Calculated properties

HSY (P-6m2, No. 187) by DFT (LDA) → volume per atom 14.2 Å^3/atom
C₂Ge₂La₂PbSiW₄ (I4mm, No. 107) by HISS → volume per atom 17.3 Å^3/atom
KGaSe2 (C2/c), +1.6% biaxial strain in the (001) plane by DFT (LDA) → volume per atom 28.1 Å^3/atom
AsGa₃Sb₂ (P3m1, No. 156), P = 6 GPa by GAM → volume per atom 26.3 Å^3/atom